Calculated properties

According to r2SCAN meta-GGA, Ag4La3Sn4 (Immm, no. 71) has a density of 7.86 g/cm3, a ΔE vs. competing phases of -33 meV/atom, a cohesive energy (E_coh) of 3.93 eV/atom and a DOS at E_F of 0.25 per eV per atom.
According to r2SCAN meta-GGA, Al2N2Ti (P-6m2, no. 187) has a net spin moment of 0.0 μB per atom.
At the RPBE level, the MnPt4 (001) surface (C2/m, no. 12) shows a DFT-RPBE adsorption energy E_ads of H of -0.24 eV.
According to r2SCAN meta-GGA, C8Sc3Ta4Ti (R-3m, no. 166) has a volume of 11 Å³/atom.
According to r²SCAN+rVV10, interstitial Ag in Mg10Cd4SnTe16 (Imm2) has a partial atomic volume of a single added Ag atom of 27.2 Å^3 and a change in total cell magnetisation on addition of one silver atom of 0.00 μB.
At the r2SCAN meta-GGA level, In7Pd16Th6 (Fm-3m, no. 225) shows a modulus of rigidity of 35 GPa and a modulus of elasticity in tension of 96 GPa.
According to r2SCAN meta-GGA, Be32Ni15Pt16 (I4mm, no. 107) (nonmagnetic calculation) has a density of 11.13 g/cm3, a cohesive energy (E_coh) of 5.11 eV/atom and a DOS at E_F of 0.27 per eV per atom.
At the HSE06 hybrid DFT level, CsF6Nb (R-3, no. 148) shows a calculated smallest valence-to-conduction band separation at the same k-point of 7.71 eV.